Crystal & Theory & Volume [Å³ per atom] \\
\hline
kesterite CuAgZnSnS$_4$ & SevenNet-l3i5 (machine-learned potential) & 22 \\